Crystal & Space group & Functional & Remark & Energy of formation [eV per atom] & measured \\
\hline
monoclinic Sc$_{8}$AlInSe$_{2}$S$_{4}$ & C2/m & r2SCAN+SOC & doubtful: it includes the strain energy of another functional's geometry & -1.56 & - \\
monoclinic niobium tetrachloride & C2/m & PET-MAD-S 1.6 (machine-learned potential) & doubtful: it includes the strain energy of another functional's geometry & -1.55 & formation enthalpy -695 kJ/mol, or -1.441 eV/atom (298 K) \\